r²SCAN+rVV10 gives an MFM capacitor at V = 0 (film: Pca21 Hf0.5Zr0.5O2 (001), both electrodes: RuO2 (100) with O termination) (10 cation planes thick, ordered alloy, rutile RuO2 strained to fit the film, abrupt single-domain model, polarization counted from cubic fluorite) (remark: not checked against measurements) a P_z(mid-film structure) − P_z(cubic fluorite) at zero field of 41.5 μC cm⁻², an ε_zz at the film center (relative to bulk at the same in-plane lattice) of 0.3 % and an average out-of-plane polar displacement of cations relative to anions in the bulk of 0.29 angstrom.
r²SCAN+rVV10 predicts that the Ru(0001)/w-AlN(0001)/Ru(0001) junction in short circuit (8 cation planes thick, hcp Ru strained to fit the film, abrupt single-domain model, with 1/3 H added for each outermost cation at its top interface, polarized away from the top interface) (remark: not checked against measurements) has a normal component of the zero-field polarization for the geometry of the film's central layers, measured from the centrosymmetric layered hexagonal structure of 135.5 μC cm⁻², an ε_zz at the film center (relative to bulk at the same in-plane lattice) of 0.0 % and an average out-of-plane polar displacement of cations relative to anions in the bulk of 0.59 angstrom.
r²SCAN+rVV10 predicts that ferroelectric t-PbZr0.5Ti0.5O3(001) (P4mm) between (001)-oriented vanadium plates with no voltage across them (17 cation planes thick, ending in (Zr,Ti)O2, ordered alloy, bcc V strained to fit the film, abrupt single-domain model) (remark: not checked against measurements; the electrode is strained by up to 5.3%; carriers spilled into the film in r2SCAN+rVV10, so barriers and fields reflect a pinned band edge, not the interface) has a zero-field P_⊥ of the film-center structure of 83.0 μC cm⁻² and a mid-film electric displacement of 82.6 μC cm⁻².
r²SCAN+rVV10 gives a wurtzite ZnO(0001) film sandwiched between N-terminated VN(111) electrodes under short-circuit conditions (t_FE = 8 cation layers, VN (rock salt) strained to the FE, abrupt interfaces, single domain) (remark: not checked against measurements; an electrode reconstructed; a band edge is near the Fermi level in r2SCAN+rVV10, so carriers may spill into the film) a normal component of the zero-field polarization for the geometry of the film's central layers, measured from the centrosymmetric layered hexagonal structure of 82.7 μC cm⁻² and a mid-film electric displacement of 80.9 μC cm⁻².
r²SCAN+rVV10 gives a shorted capacitor of polar (Pca21) Hf0.5Zr0.5O2 (001) on Ti-ended TiN(111) and under Au(111) (8 cation planes thick, ordered alloy, rock-salt TiN and fcc Au strained to fit the film, abrupt single-domain model, polarization counted from cubic fluorite, polarized toward the top interface) (remark: not checked against measurements; an electrode reconstructed) a P_z(mid-film structure) − P_z(cubic fluorite) at zero field of 74.2 μC cm⁻², a mid-film electric displacement of 80.1 μC cm⁻² and an ε_zz at the film center (relative to bulk at the same in-plane lattice) of -1.1 %.
r²SCAN+rVV10 gives a shorted capacitor of tetragonal (P4mm) BaTiO3 (001) between Pt(001) electrodes (17 cation planes thick, ending in BaO, fcc Pt strained to fit the film, abrupt single-domain model, with Pb in place of all the outermost cations at its top interface, polarized toward the top interface) (remark: not checked against measurements) a zero-field P_⊥ of the film-center structure of 32.9 μC cm⁻², a mid-film electric displacement of 32.8 μC cm⁻², an ε_zz at the film center (relative to bulk at the same in-plane lattice) of -0.3 % and an average out-of-plane polar displacement of cations relative to anions in the bulk of 0.14 angstrom.
r²SCAN+rVV10 predicts that a short-circuited metal-insulator-metal stack (metal: W(110), insulator: wurtzite ZnO(0001)) (thickness 8 cation planes, bcc W lattice-matched to the film, single-domain) (remark: not checked against measurements; an interface reacted; a band edge is near the Fermi level in r2SCAN+rVV10, so carriers may spill into the film) has a normal component of the zero-field polarization for the geometry of the film's central layers, measured from the centrosymmetric layered hexagonal structure of 85.9 μC cm⁻².
r²SCAN+rVV10 predicts that a short-circuited capacitor of tetragonal P4mm PbZr0.5Ti0.5O3(001) with TiN(001) electrodes (17 cation planes thick, ending in (Zr,Ti)O2, ordered alloy, rock-salt TiN strained to fit the film, abrupt single-domain model) (remark: not checked against measurements; the electrode is strained by up to 5.5%; carriers spilled into the film in r2SCAN+rVV10, so barriers and fields reflect a pinned band edge, not the interface) has a zero-field P_⊥ of the film-center structure of 79.3 μC cm⁻² and a mid-film electric displacement of 78.3 μC cm⁻².